First-principles data

LAK with a full core hole on r²SCAN geometries run on a-InGaZnO4, O atom (neighbours Zn at 1.94 Å (which has 4 O), In at 2.14 Å (5 O), In at 2.14 Å (5 O), In at 2.34 Å (7 O)), defect-free, melt-quenched sample 7, broadened by 1 eV, energy scale aligned to the experimental peak of ZnO (remark: such values missed their lab check; a learned potential made the glass) finished: onset of the O K-edge absorption (where the cross-section reaches 0.25 Mb) = 531.58 eV, centroid of the O K-edge absorption (over 528 to 548 eV) = 538.23 eV, peak energy of the O K-edge absorption (1st of 3 peaks) = 533.8 eV, peak energy of the O K-edge absorption (2nd of 3 peaks) = 537.2 eV, peak energy of the O K-edge absorption (3rd of 3 peaks) = 539.0 eV